Computed values

Formula & Functional & Shortest bond from adsorbate Pt to surface Pt [angstrom] & Minimum adsorbate–surface C–Pt distance [angstrom] & Maximum C-C bond length within the adsorbate [angstrom] & Longest Pt-C bond length in the adsorbate [angstrom] \\
\hline
Pt(cyclo[CH$_2$CH$_2$CHCHCH$_2$CHCHCH]) on the Pt(111) surface & rev-vdW-DF2 & 2.61 & 2.12 & 1.55 & 2.15 \\